Computed values

[Fe(CH3N5)2(OH)2(H2O)2]⁺ dissolved in water, distorted octahedral, sextet, ligand bound by 2 ring N, protonated at ring N ×2; ligand, in any protonation state: 5-aminotetrazolate
functional: ωB97M-V/SMD//B3LYP-D4 with no outer waters
lowest Wiberg bond order from Fe to the ligand's ring N: 0.18
highest Wiberg bond order from Fe to the ligand's ring N: 0.24
lowest Wiberg bond order from Fe to hydroxide: 0.50
highest Wiberg bond order from Fe to hydroxide: 0.57
lowest Wiberg bond order from Fe to water: 0.14
highest Wiberg bond order from Fe to water: 0.17